Calculated properties

Crystal & Symmetry & Theory & Compression modulus [GPa] \\
\hline
SiGe & P-3m1 & GFN1-xTB (tight binding) & 78 \\